Calculated properties

When ScPtAl2 [Cmcm] is calculated with r²SCAN, the distance between the nearest platinum and aluminum atoms is 2.52 Å and the distance between the nearest scandium and platinum atoms is 2.74 Å.
When TiCrMn [Imma] is calculated with r²SCAN, the smallest chromium–chromium separation d_min is 2.36 Å, the distance between the nearest chromium and manganese atoms is 2.41 Å and the distance between the nearest titanium and manganese atoms is 2.80 Å.
When Tl3AcSb2Te6 [C2/m] is calculated with r²SCAN+rVV10, the distance between the nearest antimony and tellurium atoms is 3.08 Å, the distance between the nearest actinium and tellurium atoms is 3.29 Å and the distance between the nearest thallium and tellurium atoms is 3.32 Å.
When Y2Au6Zn [P-3m1] is calculated with r²SCAN, the distance between the nearest gold and zinc atoms is 2.56 Å and the distance between the nearest yttrium and gold atoms is 3.07 Å.
We ran r²SCAN+rVV10 on AlHI [P-1] and found that its distance between the nearest aluminum and hydrogen atoms is 1.67 Å and its distance between the nearest aluminum and iodine atoms is 2.61 Å.
We ran r²SCAN on yttrium phosphate [Cmcm] and found that its distance between the nearest phosphorus and oxygen atoms is 1.53 Å and its distance between the nearest yttrium and oxygen atoms is 2.27 Å.
We ran r²SCAN on TaNiIrZn [F-43m] and found that its distance between the nearest nickel and zinc atoms is 2.64 Å, its distance between the nearest tantalum and iridium atoms is 2.64 Å and its distance between the nearest tantalum and nickel atoms is 2.64 Å.
When La3Au8Sn3 [Immm] is calculated with r²SCAN, the smallest gold–gold separation d_min is 2.70 Å, the distance between the nearest gold and tin atoms is 2.74 Å and the distance between the nearest lanthanum and gold atoms is 3.27 Å.
We ran r²SCAN+rVV10 on Mn2ZrTe4 [C2/m] and found that its distance between the nearest manganese and tellurium atoms is 2.77 Å and its distance between the nearest zirconium and tellurium atoms is 2.87 Å.
When ScTiFeCo [F-43m] is calculated with r²SCAN, the distance between the nearest scandium and cobalt atoms is 2.63 Å, the distance between the nearest scandium and iron atoms is 2.63 Å and the distance between the nearest titanium and iron atoms is 2.63 Å.
When SrRhIrSn2 [P4/nmm] is calculated with r²SCAN, the distance between the nearest iridium and tin atoms is 2.63 Å, the distance between the nearest rhodium and tin atoms is 2.64 Å and the distance between the nearest strontium and tin atoms is 3.48 Å.
We ran r²SCAN on Zr2VAuN [P4/mmm] and found that its distance between the nearest vanadium and nitrogen atoms is 2.02 Å, its distance between the nearest zirconium and nitrogen atoms is 2.23 Å and its distance between the nearest zirconium and gold atoms is 3.01 Å.